Computed values

ZrO2 in the polar orthorhombic Pca2_1 phase, (011) thin film under -1% epitaxial strain, equal biaxial, single-domain, Cartesian 1 along the longest lattice vector, 3 along +P with fluorite as the zero of polarization; LDA (remark: not checked against measurements); piezoelectric modulus d33,f of a laterally clamped film along the surface normal: -1.67 pm/V
OH-terminated amorphous SiO2 (4.1 OH nm⁻²), etch step (*O)SiF3 + HBr(g) → *OH + SiBrF3(g) (HBr breaking the last Si-O back bond; once the site has reacted with 2 HF), at the Si atom initially coordinated to three F at 1.56, 1.57 and 1.57 Å and one O at 1.60 Å, breaking the 1.60 Å bond, 1.45 nm² supercell; r2SCAN+rVV10 (remark: one patch of a glass that a learned potential made; one site of one small amorphous model; the surface is metastable, as it has a lower form); zero-point energy term ΔZPE in the reaction barrier from the adsorbed state: 0.04 eV; vibrational zero-point correction to the saddle-point energy relative to the infinitely separated reactants: 0.08 eV; ZPE(adsorbed reactant state) − ZPE(separated reactants): 0.04 eV; ZPE(separated products) − ZPE(separated reactants): 0.11 eV